Calculated properties

Within r2SCAN meta-GGA, Ga4Mg4N3P (#107) is found to have a density of electronic states g(E) within roughly 0.4 eV on either side of the Fermi level of 0.137 states/eV per atom and a highest Γ-point phonon frequency of the simulation cell of 729.5 cm⁻¹. GeNi (#221) was studied in DFT-LDA, where its density of electronic states g(E) within roughly 0.4 eV on either side of the Fermi level equals 0.482 states/eV per atom. B4Ca2Pt2Rh3 (#69) was studied in HSE06 hybrid DFT, where its density of electronic states g(E) within roughly 0.4 eV on either side of the Fermi level equals 0.228 states/eV per atom. ordered Mg0.5Cd0.5Sc4Zr (#139) was studied in r2SCAN meta-GGA, where its density of electronic states g(E) within roughly 0.4 eV on either side of the Fermi level equals 1.324 states/eV per atom.